At the r²SCAN+rVV10 with independent particles and r²SCAN+rVV10's gap, at long wavelengths level, Ca2BiCl (R-3m, #166) (gap: own, wavelength: 589, thickness: 500) shows a n(0) (IPA) of 2.72 and a Δn(ω→0) in the IPA of 0.056.

At the r²SCAN with independent particles and HSE06's gap, at long wavelengths level, NaAgCdSe2 (P3m1, #156) (gap: HSE06, wavelength: 589, thickness: 500) shows a n(0) (IPA) of 2.57 and a Δn(ω→0) in the IPA of 0.072.